Calculated properties

The recoil ejection of Br from the surface of initially bare amorphous HfO₂, then with 0.8 HBr per nm² added (bromine at the very top of the slab, attached through 1 Br–Hf bond, recoiling perpendicularly outward, 0 K, 1.19 nm² cell) was studied in RPBE on r2SCAN geometries (remark: not checked against measurements; a learned potential made the glass), where its frozen-atom removal energy (to take neutral Br far away with every atom frozen) equals 4.55 eV. The recoil ejection of H from the surface of Si(110), with one H on each top Si atom, then modified (added H: 3.2 per nm²) (kick along the outward normal to the H atom, which has 1 H-Si bond to the surface and is outermost, 1.25 nm² cell at 0 K) was studied in RPBE on r2SCAN geometries (remark: the same calculation in r2SCAN missed its lab check on differences between elements' cohesive energies), where its frozen-atom removal energy (to take neutral H far away with every atom frozen) equals 3.69 eV.